Calculated properties

GFN1-xTB (tight binding) gives Al2GaPAs2 (Imm2) an energy relative to the composition-weighted average of Ga$_{3}$PAs$_{2}$ and Al$_{3}$PAs$_{2}$ in their Imm2 forms of -32.09 meV/atom.